Computed values

We ran r2SCAN+U on the manganese osmium oxide MnOsO4 (I4_1md, tetragonal) and found that its maximum on-site magnetic moment is 3.42 μ_B, its saturation magnetisation μ_0M_s is 0.00 T, its unsigned degree of spin polarisation at E_F is 0.0 % and its energy advantage of parallel spin alignment over the best alternative arrangement is -23.9 meV per magnetic atom.
When the sodium lanthanum iridium oxide NaLa2IrO6 (P2_1/c, monoclinic) is calculated with r2SCAN+rVV10, the maximum on-site magnetic moment is 0.82 μ_B, the saturation magnetisation μ_0M_s is 0.00 T and the energy advantage of parallel spin alignment over the best alternative arrangement is -2 meV per magnetic atom.
When the rubidium chromium bromide Rb2CrBr4 (P2_1/c, monoclinic) is calculated with r2SCAN+rVV10, the maximum on-site magnetic moment is 3.54 μ_B, the saturation magnetisation μ_0M_s is 0.00 T and the energy advantage of parallel spin alignment over the best alternative arrangement is -2 meV per magnetic atom.
When K2CoCl6 (Fm-3m) is calculated with r2SCAN+U (remark: the magnetic order is undecided), the maximum on-site magnetic moment is 2.65 μ_B, the saturation magnetisation μ_0M_s is 0.16 T, the unsigned degree of spin polarisation at E_F is 96 % and the energy advantage of parallel spin alignment over the best alternative arrangement is 3 meV per magnetic atom.